Computed values

| compound | space group | system | functional | surface energy per unit area [J m⁻²] |
|---|---|---|---|---|
| ZnCo2Ge | P4/mmm | (110) facet, 8.0 Å film | DFT-r2SCAN | 1.45 |